formula & symmetry & system & method & result \\
\hline
BiTeI (bismuth telluroiodide) & P6$_3$mc & two-dimensional crystal, 2-layer-thick film & PBE+D3(BJ) & m$_h$* (harmonic average over directions) 0.843 m₀ \\
In2GaAlSb2As2 & Pmm2 & - & PET-OMat-S (machine-learned potential) & longitudinal wave speed c$_L$ in a polycrystal 4.035 km/s; transverse elastic wave velocity in the polycrystal 2.269 km/s; Θ$_D$ (elastic) 242.5 K \\